| compound | case | method | interatomic distance in the H–Si bond to the surface before momentum transfer [Å] | pre-recoil Bader charge Q_B of the H that receives the kick [e] |
|---|---|---|---|---|
| clean Si(100)-p(2×2) buckled-dimer surface after addition of 8.5 H atoms per nm² | recoil ejection of H from the surface, outward normal impulse on an outermost hydrogen atom bound to 1 surface silicon atom, 1.18 nm² simulation cell at 0 K | r2SCAN | 1.49 | -0.61 |